DFT results

tetragonal Mo3P (I-42m) was studied in DFT (r2SCAN), where its heat of formation equals -0.36 eV atom⁻¹.